Calculated properties

We ran RPBE on an ordered alloy with As substituting for 1 of 32 Si atoms in silicon [Fd-3m] (charge-neutral Si31As cell with I-43m symmetry, sheared on the (111) plane in the [11-2] direction, remaining stresses relaxed to zero) and found that its shear stress based on instantaneous area at a shear strain γ of 1.4% is 0.54 GPa, its shear stress based on instantaneous area at a shear strain γ of 3.5% is 1.36 GPa, its shear stress based on instantaneous area at a shear strain γ of 7% is 2.47 GPa, its shear stress based on instantaneous area at a shear strain γ of 10.5% is 3.65 GPa, its shear stress based on instantaneous area at a shear strain γ of 14% is 4.89 GPa and its shear stress based on instantaneous area at a shear strain γ of 17.5% is 5.96 GPa.